Bi2Sb2As3Br3 (No. 8) by PET-MAD-S 1.6 (machine-learned potential) (remark: doubtful: it includes the strain energy of another functional's geometry) => E_f -0.2 eV/atom